DFT (r2SCAN) predicts that YScP [I4/mmm] has an average on-site plus induced spin moment μ$_s$ per Sc of 1.17 μB.